Simulation summary

According to HSE06-D3(BJ)//r2SCAN+rVV10, the reaction GeH4(g) → GeH3* + H* (dissociative adsorption) at two bonded surface atoms (bare Si and bare Si) on otherwise hydrogen-covered silicon (110) surface (A = 1.25 nm² per surface cell) (remark: r2SCAN+rVV10 missed its lab check on barriers) has an activation barrier (from the adsorbed state) of 0.44 eV, a transition-state energy (relative to the separated reactants) of -0.04 eV, a reverse barrier of 2.53 eV and an overall barrier (largest rise from any state to a later one) of 0.44 eV.
At the RPBE//r2SCAN+rVV10 level, the etch step (*O)3SiCl + HCl(g) → (*O)2SiCl2 + *OH (HCl breaking the Si-O back bond) on single-silanol-terminated (101) surface of α-cristobalite SiO2 with a hydroxyl density of 4.9 nm⁻² (simulation cell of 1.63 nm²) (remark: r2SCAN+rVV10 missed its lab check on barriers) shows an activation barrier (from the adsorbed state) of 1.81 eV, a transition-state energy (relative to the separated reactants) of 1.74 eV and a reverse barrier of 0.42 eV.
According to rev-vdW-DF2//r2SCAN+rVV10, the etch step (*Si)SiF3 + HF(g) → *SiH + SiF4(g) (HF breaking the last Si-Si back bond; once the site has reacted with 2 HF) on (100)-(2×1) Si0.5Ge0.5 with one H on each dimer atom (Si centre initially coordinated by F at 1.58, 1.59 and 1.59 Å and by Si at 2.33 Å, 1.22 nm² supercell) (remark: r2SCAN+rVV10 missed its lab check on barriers; one random arrangement of the alloy) has an activation barrier (from the adsorbed state) of 1.50 eV, a transition-state energy (relative to the separated reactants) of 1.24 eV and a reverse barrier (from the adsorbed products) of 2.89 eV.
At the r2SCAN+rVV10 level, the etch step (*N)2(*NH)SiF + H2O(g) → (*N)2SiF(OH)···*NH2 (H2O adding across the Si-N back bond (to *NH)) on β-phase Si3N4(0001) with mixed surface termination, 6.0 NH2 plus 6.0 NH per nm² (surface area of 1.50 nm² per cell) (remark: this method missed its lab check on barriers) shows an activation barrier (from the adsorbed state) of 1.65 eV, a transition-state energy (relative to the separated reactants) of 1.21 eV and a reverse barrier of 0.67 eV.